Calculated properties

## amorphous GaZnO_x (Ga/Zn = 5/1), O atom (bonded to 3 Ga; 3.36 Å from the defect) at an O vacancy (charge +2; the missing O was bonded to 3 Ga; nearest metals Ga at 2.6 Å, Ga at 2.7 Å, Ga at 2.8 Å, Ga at 3.0 Å and Ga at 3.4 Å)
DFT-r2SCAN results
remark: not checked against measurements; a learned potential made the glass; without the cell's charged background, about 0.2 eV higher per unit of positive charge; with the core hole its sign may differ
initial-state O 1s binding-energy shift (relative to its element's mean in the defect-free film): 0.10 eV
initial-state O 1s binding-energy shift (relative to the same atom without the defect): 0.07 eV

## clean MgO(100), O atom (bonded to C, and to Mg of the surface; one of 2 alike) of intact adsorbed Mo(CO)6, coverage 0.71 × 10¹⁴ cm⁻²
PBEsol ΔSCF on r²SCAN+rVV10 geometries results
remark: its lab check passed, but had no case like this; a bond of the surface opens
core-level O 1s binding energy (from the vacuum level of the adsorbate-free surface, calibrated to one measured line): 537.50 eV
core-level O 1s binding-energy shift (relative to the substrate's own line): 3.46 eV

## IrAl in Pm-3m, Ar trapped at a vacancy of Al, Ar next to 8 Ir and 6 Al, including the vacancy's formation, Ar taken from Ar gas, removed Al referred to the pure element
DFT-r2SCAN results
remark: not checked against measurements; the real crystal is probably full of vacancies, unlike this ideal one
solution energy (without zero-point energy): 8.98 eV
solution energy (with zero-point energy): 9.03 eV

## an extra Ta atom in amorphous Ta4N5, relaxed from the largest voids, mean over sites
PBEsol on r²SCAN geometries results
remark: the same calculation in r2SCAN missed its lab check; a learned potential made the glass; the glass settled further at some sites; an estimate, as the glass settled further at some sites; single hops understate the barrier to diffusion
solution energy at the easiest hop's saddle (against bulk Ta): 1.15 eV

## CoSi$_2$ in Fm$\bar{3}$m, free-standing (110) slab, 1.13 nm thick,, 6-atomic-layer slab, ordered H adsorption on the top side at 5 × 10¹⁴ atoms/cm², conduction along [1$\bar{1}$0] at 300 K, site-projected within atomic spheres
DFT-r2SCAN results
share of the ballistic conductance (on the adsorbed H): 0.3 %
share of the ballistic conductance (layer 1 from the top, Co/Si): 20.5 %
share of the ballistic conductance (layer 2 from the top, Co/Si): 14.8 %
share of the ballistic conductance (layer 3 from the top, Co/Si): 13.7 %
share of the ballistic conductance (layer 4 from the top, Co/Si): 14.3 %
share of the ballistic conductance (layer 5 from the top, Co/Si): 13.6 %

## hafnon (HfSiO$_4$), Ag replacing Si (AgSi)
DFT-r2SCAN results
distance from the Ag atom to its nearest neighbour, O (charge -2): 1.93 Å
displacement of the Ag atom from the lattice site (charge -2): 0.67 Å
distance from the Ag atom to its nearest neighbour, O (charge -3): 1.98 Å
displacement of the Ag atom from the lattice site (charge -3): 0.86 Å

## RuTi in Pm$\bar{3}$m, Mg diffusion via vacancies, substitutional on the Ti site, paired with V_Ti
RPBE on r²SCAN geometries results
remark: not checked against measurements; an upper bound; activation energies built on it missed their lab check
migration barrier (in all three dimensions): 2.42 eV
top of the highest hop in which the guest moves (above the lowest guest-vacancy pair): 1.95 eV

## zinc-blende GaP in F$\bar{4}$3m, O–vacancy complex (OP–VGa), q = -2, C3v
HSE06 at r²SCAN's lattice results
remark: the cell may be too small
mean distance from O to 3 Ga neighbours (for the defect's O, 64-site cell, one k-point): 1.996 Å

## TiB$_2$ in P6/mmm, interstitial Cl diffusion, fast-diffusion direction, parallel to the (001) plane
RPBE + harmonic transition-state theory on rescaled r²SCAN geometries and vibrations results
remark: not checked against measurements; the barrier for three-dimensional diffusion is at rougher settings; one hop wasn't confirmed by a DFT saddle, so a barrier may be higher; most of the impurity would be trapped at vacancies, so a measured diffusivity would be lower
log10 of the diffusivity in m²/s (100 °C): -21.3
log10 of the diffusivity in m²/s (400 °C): -14.7
log10 of the diffusivity in m²/s (800 °C): -11.6
activation energy of diffusion (Arrhenius slope at 400 °C): 1.10 eV
log10 of the diffusion prefactor D0 in m²/s (400 °C): -6.4

## interstitial H near the interface of orthorhombic Hf0.5Zr0.5O2(100) on amorphous SiO2, 6.4 Å into the amorphous SiO2 from interface 1, bonded to 1 O at charge +1, bonded to 1 Si at charge -1
TASK results
remark: one site in one model; the H stays a proton, with its electrons on the stack's own atoms; its depth differs with its charge; the same calculation in HSE06 missed its lab check
effective correlation energy U (charge 0): -0.45 eV

## V in Im-3m, F trapped at a vacancy, F next to 5 V, including the vacancy's formation, F taken from HF with release of H2
r²SCAN+rVV10 on rescaled r²SCAN geometries results
remark: not checked against measurements; run without spin, though r2SCAN would give the crystal moments
solution energy (without zero-point energy): 1.61 eV
solution energy (with zero-point energy from r2SCAN): 1.56 eV

## BN in F-43m, Mg on B's site, net spin 1 μB at charge 0 and 0 μB at charge -1
DFT-r2SCAN results
remark: depends on the cell's size; such energies were too low in their lab check
vertical emission energy if radiative (electron capture at charge 0): 4.36 eV
vertical photoionization energy (electron release from charge -1): 4.83 eV
vertical emission energy if radiative (hole capture at charge -1): 0.17 eV
vertical photoionization energy (hole release from charge 0): 0.63 eV